- clean TiN(100) surface, tricarbonyl(trimethylenemethane)ruthenium adsorbed on a full inhibitor layer of isopropanol (bound by iPrOH → C3H7O* + ½ H2; 5.0 per nm²), less one molecule per cell,, A = 1.78 nm² per cell: optB88-vdW//r2SCAN+rVV10 (remark: not checked against measurements; its electronic state is in doubt) ΔE_ads for the molecularly adsorbed state (negative = stable) -0.73 eV